DFT results

DFT-LDA gives the (110) surface of FePdNi4 (space group C2/m) (12.8 Å film) a workfunction of 4.64 eV.
BLYP predicts that the (100) surface of La4GaSb (space group C2/c) (4.1 Å film) has a workfunction of 1.55 eV.
DFT (PBEsol) predicts that tetragonal NbFeNi₂ (100) (space group I4/mmm, #139) (7.2 Å thick layer) has a workfunction of 4.41 eV.
DFT-LDA predicts that orthorhombic Y₂CuSe (100) (space group Cmcm, #63) (3.9 Å thick layer) has a workfunction of 3.12 eV.
HSE06 hybrid DFT predicts that N_S (next to 2 Nb and 1 Ta) in a sheet of HfTaNb₂S₈ (1 out of 24) (remark: doubtful) has a workfunction of 5.50 eV.
HSE06 hybrid DFT gives trigonal MgScIr₂Ga₂ (112̄0) (space group P3̄m1, #164) (6.5 Å thick layer) a workfunction of 4.43 eV.
r2SCAN meta-GGA gives a (10-10) film of Mg6La2Ge3 (about 7 Å thick (on the ordered crystal's own axes), with Sn for the outermost Ge) a workfunction of 3.80 eV.
HSE06 hybrid DFT gives orthorhombic CrZrTaC₃ (010) (space group Imm2, #44) (6.7 Å thick layer) a workfunction of 4.02 eV.
r²SCAN+SOC predicts that tetragonal Hf₂MoPd (110) (space group P4/mmm, #123) (7.0 Å thick layer) has a workfunction of 4.25 eV.
MS-PBEl predicts that hexagonal Ca₆NiSb₂ (101̄0) (space group P6̄2m, #189) (14.2 Å thick layer) has a workfunction of 2.67 eV.
r2SCAN meta-GGA predicts that Ta_Te in a sheet of TeSe₂ (1 out of 16) (remark: doubtful) has a workfunction of 4.82 eV.
DFT (PBEsol) gives trigonal SrHfB₂C₂ (112̄0) (space group P3̄m1, #164) (8.9 Å thick layer) a workfunction of 2.68 eV.
HSE06 hybrid DFT predicts that trigonal Sr₂LaTe₃ (101̄0) (space group P3̄m1, #164) (11.9 Å thick layer) has a workfunction of 3.28 eV.
r2SCAN meta-GGA gives hexagonal BaIrGa₂ (101̄0) (space group P6₃/mmc, #194) (3.7 Å thick layer) (remark: doubtful) a workfunction of 3.21 eV.
DFT-LDA gives tetragonal Zr₃Mn₂Zn (110) (space group P4/mmm, #123) (9.0 Å thick layer) a workfunction of 4.36 eV.
mBEEF gives the (110) surface of Zr3S (space group I-4) (15.2 Å film) a workfunction of 3.15 eV.
DFT (PBEsol) gives tetragonal MnAgZn (110) (space group P4/nmm, #129) (3.9 Å thick layer) a workfunction of 4.55 eV.
DFT (PBEsol) gives tetragonal Sc₄ZrCu₅ (101) (space group P4/mmm, #123) (12.6 Å thick layer) a workfunction of 3.69 eV.
r2SCAN meta-GGA predicts that tetragonal MoNi₂Al (110) (space group P4/mmm, #123) (5.7 Å thick layer) has a workfunction of 4.56 eV.
DFT (PBEsol) gives tetragonal TaNb₂W₃ (110) (space group P4/mmm, #123) (6.8 Å thick layer) a workfunction of 4.77 eV.
DFT (PBEsol) predicts that a slab model of the (110) surface of NiCu₄ (~8 Å slab cut parallel to {210} of the cubic parent structure, with Ir occupying the outermost Cu sites) has a workfunction of 4.93 eV.
r²SCAN+rVV10 gives tetragonal HfTiNiSi₂ (100) (space group I4̄m2, #119) (5.7 Å thick layer) a workfunction of 4.15 eV.
HSE06 hybrid DFT predicts that orthorhombic Ti₃Rh (001) (space group Cmcm, #63) (17.5 Å thick layer) has a workfunction of 4.27 eV.
r2SCAN meta-GGA predicts that the (110) surface of Zr2Al3 (space group P4/m) (4.7 Å film) has a workfunction of 3.60 eV.